Calculations on Si3H8* + Cl* → SiH3SiH2SiH2* + HCl* on Co/Si-terminated CoSi(100) with 8.5 Cl·nm⁻² preadsorbed (surface cell area 1.17 nm²) with rev-vdW-DF2 (remark: this method missed its lab check on clean surfaces' barriers; the surface itself rearranges; the layer rearranges into a higher form than its reference, and a lower one may exist; the barrier may be too high, as the path starts above the reactants' lowest state) yield a reverse activation barrier from the separately adsorbed products of 1.71 eV.